{"compound": "monoclinic Fe2CoNiB4", "space_group": "#6", "system": "ε_biax = -1% in the (001) plane", "method": "PBE", "density of states within about 0.2 eV of the Fermi level [states/eV per atom]": 0.484, "spin polarisation near the Fermi level [%]": -55.31, "largest spin moment on one atom [μB]": 0.901, "energy relative to the unstrained cell [meV/atom]": 2.020, "mean in-plane stress, positive in tension [GPa]": -4.103}
{"compound": "orthorhombic VAsO5", "space_group": "#31", "system": "ε_biax = -0.75% in the (001) plane", "method": "PBE+D3(BJ)", "longest distance from O to its first shell of neighbours [Å]": 2.025, "strain normal to the (001) plane [%]": 0.694}